First-principles data

alpha-aluminum fluoride (R-3c), substitutional Pt on the Al site; r²SCAN (remark: this charge state isn't settled); dNN(Pt–F) at q = +1: 1.94 Å; off-center distance of the Pt dopant, charge state +1: 0.01 Å; dNN(Pt–F) at q = 0: 1.98 Å; off-center distance of the Pt dopant, charge state 0: 0.01 Å; dNN(Pt–F) at q = -1: 2.14 Å; off-center distance of the Pt dopant, charge state -1: 0.00 Å